DFT results

HSE06 run on interstitial chlorine near the interface between amorphous SiO2 and the underlying amorphous InGaZnO4, 0.1 Å into the amorphous InGaZnO4 from interface 2, bonded to 1 O at charge +1, bonded to 1 In + 1 Si at charge -1 (remark: one site in one model; a metastable level; the glass itself may hold the carrier; this method missed its lab check; includes rebonding) finished: charge transition level above the a-InGaZnO4 VBM for 0 → -1, at the fixed geometry of the initial charge state = 3.34 eV, Franck-Condon relaxation energy in charge state -1 after the vertical transition from 0 = 2.36 eV, configuration-coordinate difference ΔQ between the 0 and -1 charge states = 10.3 amu^½ Å